Calculated properties

NiSi2 in Fm-3m, cubic, -2.4% biaxial strain in the (110) plane, other dimensions held / r2SCAN / computed energy band gap 0.00 eV
TiCrC2 in R-3m, rhombohedral, -1.6% biaxial strain in the (11-20) plane / r2SCAN / computed energy band gap 0.00 eV